DFT results

Compound; Symmetry; System; experiment; Theory; Calculated band gap E_g [eV]
Hf3 N4; I-43d; biaxial ε_∥ = +0.8%, (001) plane; "unstrained Hf3 N4 (cubic Th3P4 type, I-43d): band gap = 1.8 eV (nearly direct; spectroscopy combined with theory, soft X-ray spectroscopy)"; GGA-PBEsol; 1.75